monoclinic BeP₂ in P2₁/c, monoclinic by r²SCAN → modulus of rigidity 68 GPa, Young modulus 162 GPa
hexagonal NaNbO₂ in P6₃/mmc, hexagonal by r²SCAN+rVV10 → modulus of rigidity 116 GPa, Young modulus 282 GPa
monoclinic ordered Ga₀.₇₅Al₀.₂₅ in Cm, monoclinic by r²SCAN → modulus of rigidity 46 GPa, Young modulus 112 GPa
orthorhombic FeSnO₃F in Amm2, orthorhombic by r²SCAN+U → modulus of rigidity 74 GPa, Young modulus 197 GPa
tetragonal Be₆SnTe₈ in P4̄2m, tetragonal by r²SCAN+rVV10 → modulus of rigidity 33 GPa, Young modulus 82 GPa
orthorhombic Cr₂SiB₂ in Cmmm, orthorhombic by r²SCAN → modulus of rigidity 169 GPa, Young modulus 424 GPa
Co2VO4 in P41 by r²SCAN+U → modulus of rigidity 62 GPa, Young modulus 168 GPa
Ca3Cd in P42/n by GGA-PBEsol → modulus of rigidity 9 GPa, Young modulus 24 GPa
tetragonal Mg₂HgIn₂SnGe₂P₈ in P4̄, tetragonal by r²SCAN → modulus of rigidity 34 GPa, Young modulus 88 GPa
trigonal Ca₄YScN₄ in P3̄m1, trigonal by r²SCAN → modulus of rigidity 24 GPa, Young modulus 62 GPa
AgNbO3 in R-3 by r²SCAN → modulus of rigidity 19 GPa, Young modulus 54 GPa
tetragonal Ag₄CuI₅ in I4̄, tetragonal by r²SCAN+rVV10 → modulus of rigidity 5 GPa, Young modulus 15 GPa
hexagonal SrIn₂P₂ in P6₃/mmc, hexagonal by r²SCAN → modulus of rigidity 38 GPa, Young modulus 93 GPa
rhombohedral AgAsSe₂ in R3̄, rhombohedral by r²SCAN+rVV10 → modulus of rigidity 13 GPa, Young modulus 36 GPa
hexagonal ErHPo in P6̄m2, hexagonal by r²SCAN → modulus of rigidity 51 GPa, Young modulus 123 GPa
GaAlH4S2BrCl5 in P1 by r²SCAN+rVV10 → modulus of rigidity 6 GPa, Young modulus 15 GPa
monoclinic ScZr₂C₃ in C2/m, monoclinic by r²SCAN → modulus of rigidity 67 GPa, Young modulus 174 GPa
pseudobrookite-type Ti₃O₅ by r²SCAN+U → modulus of rigidity 73 GPa, Young modulus 195 GPa
Hf3Ti2TaN6 in P63/mmc by r²SCAN → modulus of rigidity 169 GPa, Young modulus 423 GPa
VW2B6 in R-3m by r²SCAN+rVV10 → modulus of rigidity 246 GPa, Young modulus 590 GPa
monoclinic ZnAlSiN₃ in Cm, monoclinic by r²SCAN → modulus of rigidity 126 GPa, Young modulus 315 GPa
tetragonal BaIr₂P₂ in I4/mmm, tetragonal by r²SCAN → modulus of rigidity 56 GPa, Young modulus 144 GPa
Pt5Se4 in P21/c by r²SCAN → modulus of rigidity 54 GPa, Young modulus 144 GPa
monoclinic Fe₂TiO₅ in Cc, monoclinic by r²SCAN+U → modulus of rigidity 88 GPa, Young modulus 230 GPa
rhombohedral LuYGeAs in R3m, rhombohedral by r²SCAN+rVV10 → modulus of rigidity 34 GPa, Young modulus 89 GPa
CsSnBi in Imm2 by r²SCAN → modulus of rigidity 6 GPa, Young modulus 16 GPa
trigonal Mg₂CdTe₃ in P3m1, trigonal by r²SCAN+rVV10 → modulus of rigidity 13 GPa, Young modulus 36 GPa
trigonal ordered Hf₀.₈Ti₀.₂O in P31m, trigonal by r²SCAN+U → modulus of rigidity 135 GPa, Young modulus 333 GPa
monoclinic SrTh₄V₆O₂₄ in C2, monoclinic by r²SCAN+U → modulus of rigidity 47 GPa, Young modulus 124 GPa
trigonal ordered CdSe₀.₅S₀.₅ in P3m1, trigonal by r²SCAN → modulus of rigidity 16 GPa, Young modulus 43 GPa
orthorhombic La₂CuSbSe₅ in Pnma, orthorhombic by r²SCAN+rVV10 → modulus of rigidity 22 GPa, Young modulus 59 GPa
monoclinic NaCuSi₆As₆ in P2/m, monoclinic by r²SCAN → modulus of rigidity 22 GPa, Young modulus 53 GPa